Task: estimate the r²SCAN result for Rh₃Ge₂ (Cmcm).
Answer: N(EF) 0.55 per eV per atom